DFT results

When LiYTe2 (P-3m1) is calculated with r²SCAN+rVV10, the E_form is -1.53 eV per atom.

We ran r2SCAN on orthorhombic PtMgGe (Pnma) and found that its net spin moment is 0.00 μB/atom.

When AlPO₄ with ATO topology at 325 K and 4 bar (CF₄, no co-adsorbates) is calculated with VASP (PBE-D3), the activation barrier for diffusion in the crystal is 0.278 RT and the log10 of the Henry coefficient KH in mol/(kg bar) is 0.447.

When hydrogen dissolved in Cu alloyed with 100 ppm Ti at 290 °C is calculated with PBE, the diffusion barrier is 0.355 eV and the binding energy at the trapping site is 0.177 eV.

When orthorhombic CoHfP (Pnma) is calculated with PBEsol, the E_form is -1.23 eV per atom.

When trigonal TaSeS (P3m1) is calculated with rev-vdW-DF2, the calculated E_gap is 0.00 eV. In the lab, TaSeS (1T, P-3m1) shows a band gap of 0 eV (a metal, no gap).

When strained Si(111) (+1%) functionalized with ⅔ monolayer of F and ⅓ monolayer of H is calculated with VASP (PBE), the grafting energy E_graft is -0.582 eV per site, the IP is 5.96 eV and the electron affinity energy is 5.45 eV.

We ran rev-vdW-DF2 on Pb7PtI16 (P-1) (no spin) and found that its E_form is -0.53 eV per atom.

When monoclinic AlMgLiO₃ (C2/m) is calculated with r2SCAN, the self-trapping energy of the hole polaron is 0.83 eV and the ε_STH − ε_VBM is 2.54 eV.

We ran r2SCAN on tetragonal Sn₂Cu₂La (P4/nmm) and found that its net spin moment is 0.00 μB/atom.

We ran r2SCAN on rhombohedral VTiN₂ (R-3m) and found that its E_form is -1.62 eV per atom.

When orthorhombic NbCuK₂Se₄ (Fddd) is calculated with r²SCAN+rVV10, the volume is 28.4 Å^3/atom.

We ran PBE on cubic Ir₃La (Pm-3m) and found that its volume is 17.9 Å^3/atom.

We ran r2SCAN on MgZnO2 (I41/amd) and found that its electronic contribution to the dielectric constant from r2SCAN is 3.81.

We ran r²SCAN+rVV10 on tetragonal TlBrCl (I4₁) and found that its volume is 32.9 Å^3/atom.

When GaAs with 47% AlAs, doped with 10^18.4 cm⁻³ Be, grown at 750 °C with anion share 0.55 is calculated with our DFT code (r²SCAN), the log10 of the p-type carrier density in 1/cm³ is 18.26, the acceptor ionization energy is 0.0379 eV and the solute supersaturation Δμ is -0.732 eV.